Computed values

Ni(iPr-amd)2 adsorbed on Ni/Si-terminated NiSi(111) precovered with 3.9 CH3 per nm², 1.54 nm² cell, iPr-amd: N,N'-diisopropylacetamidinate by r2SCAN+rVV10//rev-vdW-DF2 (remark: the same calculation in rev-vdW-DF2 missed its lab check on clean surfaces; an adsorbed state may be short-lived; it binds differently on the clean surface) => change in adsorption energy from the clean surface (positive if weaker) 2.71 eV
gaseous GaMe(OEt), name: ethoxo(methyl)gallium by binary-encounter-Bethe (BEB) theory on G0W0 levels//ωB97X-D3(BJ) (remark: not checked against measurements) => total electron-impact ionization cross section at 8 eV 0.0401 Å², total electron-impact ionization cross section at 10 eV 0.289 Å², total electron-impact ionization cross section at 12 eV 0.851 Å², total electron-impact ionization cross section at 15 eV 2.24 Å², total electron-impact ionization cross section at 20 eV 5.38 Å², total electron-impact ionization cross section at 30 eV 9.81 Å²
a-Al₂O₃-coated a-InGaZn₄O₇, O atom (bonded to 3 In at 2.07 to 2.15 Å; 2.4 Å from the defect's centre; 2.6 Å into the amorphous InGaZn4O7 from the interface) at an O vacancy (charge 0; 1.4 Å into the amorphous InGaZn4O7 from the interface) in a stack by r2SCAN ΔSCF on HSE06 geometries (remark: atoms' shifts narrowly missed their lab check; one small model of the interface) => core-level O 1s binding-energy shift (relative to the same atom without the defect) 0.12 eV
wurtzite AlN [P63mc], Hf on Al's site next to Zn on Al's site, charge 0, atom: Zn with 4 N at 2.01 to 2.06 Å, part of the defect by PBEsol ΔSCF on r2SCAN geometries (remark: such values missed their lab check, which had only other elements) => core-level Zn 2p binding-energy shift (relative to Zn on Al's site at charge -1) 0.61 eV
polar orthorhombic Hf₀.₅Zr₀.₅O₂ (space group 29) with cation-site Sc at 12.5% and compensating O vacancies on 3.12% of the O sublattice, Hf₁₄Zr₁₄Sc₄O₆₂ SQS supercell, one configuration, matched to the polar phase's (001) plane at 0% biaxial strain, own lowest-energy orientation by r2SCAN+rVV10 (remark: not checked against measurements) => calculated band gap (counting any defect levels) 4.09 eV
non-crystalline In-Zn oxide of metal composition In:Zn = 1:1, In atom (neighbours O at 2.13, 2.14, 2.19, 2.23 and 2.29 Å; H at 1.95 Å; nearest metal Zn at 3.12 Å; 1.94 Å from the defect) at an O vacancy holding two H (charge 0; as two H on metals; the missing O was bonded to 3 In; nearest metals In at 1.9 Å, In at 2.3 Å, In at 2.4 Å, Zn at 3.2 Å and Zn at 3.3 Å) by HSE06 ΔSCF on r2SCAN geometries (remark: not checked against measurements; a learned potential made the glass; includes a lasting rearrangement of the glass) => core-level In 3d binding-energy shift (relative to its element's mean in the defect-free film) -0.12 eV
A-type lanthanum(III) oxide, Ge–Y defect pair (GeLa–YLa), charge 0, spin 1/2, about Cs symmetry, nucleus: La with 7 O at 2.38 to 2.72 Å, 3.91 Å from the atom with the most spin, mean of 2 alike by HSE06 (remark: this charge is never the stable one; the isotropic part lacks core polarization) => principal ¹³⁹La hyperfine value (smallest in size) 6.80 MHz, principal ¹³⁹La hyperfine value (middle in size) 6.98 MHz, principal ¹³⁹La hyperfine value (largest in size) 10.2 MHz
gaseous MnCp(C2H4)(CO)2, name: dicarbonyl(cyclopentadienyl)(ethylene)manganese by B2GP-PLYP-D3(BJ)//ωB97X-D3(BJ) (remark: not checked against measurements) => vertical ionization energy 7.88 eV
moly disilicide [P6₂22, hexagonal], cleavage fracture on (0001) planes, C40 structure, cleaved between layers 2.19 Å apart, both surfaces terminated by Mo and Si by r2SCAN+rVV10 on r2SCAN geometries (remark: not checked against measurements; treated as a metal, though r2SCAN gives it a small gap) => relaxed work of separation (both faces together, in the 1×1 cell) 4.80 J/m², rigid work of separation (both faces together, unrelaxed) 5.19 J/m², peak traction (in rigid separation, estimated at r2SCAN's peak opening) 36.7 GPa
tantalum(III) nitride [P6̄2m, hexagonal], Sc diffusion by exchange with a vacancy, Ta-site species + V_Ta pair, chemical-potential range cut off by elemental precipitation or spontaneous vacancies, stability against other compounds not imposed by optB86b-vdW on r2SCAN geometries (remark: the same calculation in r2SCAN missed its lab check; may not be converged with the cell's size; diffusion in real samples may be far faster) => activation energy of diffusion with equilibrium vacancies (Ta-rich) 7.00 eV, activation energy of diffusion with equilibrium vacancies (N-rich) 4.31 eV
elementary step AlFI₃* → AlI₃* + F* on D0₂₃-type ZrAl₃(110) with Al termination by harmonic transition-state theory on RPBE//rev-vdW-DF2 (remark: DFT didn't follow the whole path) => log10 of the forward rate constant in s⁻¹ (200 °C) 4.0, log10 of the forward rate constant in s⁻¹ (300 °C) 5.5, log10 of the forward rate constant in s⁻¹ (400 °C) 6.6, log10 of the backward rate constant in s⁻¹ (300 °C, per site at unit coverages) 0.8
the reaction BH3* + Cl* → BH2* + HCl* on Ru(0001) precovered with 5.9 Cl per nm², 1.02 nm² cell by optB88-vdW//rev-vdW-DF2 (remark: the same calculation in rev-vdW-DF2 missed its lab check on clean surfaces' barriers) => activation barrier from the separately adsorbed reactants 1.81 eV, reverse activation barrier from the separately adsorbed products 1.10 eV